Simulation summary

silver(111), 12.0 Å thin film by RPBE+D3 → electronic density of states near the Fermi level (within about 0.2 eV) 0.289 states/eV per atom
Ta2NbGe6 in C222, (001) surface, 13.6 Å film by PBE → electronic density of states near the Fermi level (within about 0.2 eV) 0.647 states/eV per atom